DFT results

Pd₂Cd (space group C2/m, #12)
functional: optB86b-vdW
remark: doubtful: it includes the strain energy of another functional's geometry
formation enthalpy: -0.31 eV atom⁻¹

Mg₂LaNbO₆ (space group C2/m, #12)
functional: MACE-MPA-0 (machine-learned potential)
formation enthalpy: -2.89 eV atom⁻¹

MnRuBr6 (space group C2/m)
functional: mBEEF
remark: doubtful: it includes the strain energy of another functional's geometry
formation enthalpy: -0.65 eV atom⁻¹

Co₆HfTaTiSi₆ (space group Fmm2, #42)
functional: DFT-PBEsol
formation enthalpy: -0.70 eV atom⁻¹